First-principles data

formula & method & remark & result \\
\hline
one Mo atom adsorbed on the Cu(110) slab with an applied equibiaxial tensile strain of 3% & DFT (PBEsol) & not checked against measurements; the adatom is metastable, as it's lower once it enters or rearranges the surface & hopping diffusion barrier in the easiest direction 0.177 eV; hopping diffusion barrier in the second easiest direction 1.558 eV; barrier for exchange with a surface atom 0.181 eV \\
single Cu adatom on a single pseudomorphic layer of Ag on Ru(0001) & DFT (PBEsol) & not checked against measurements; the added element's arrangement is assumed & hopping diffusion barrier in the easiest direction 0.071 eV \\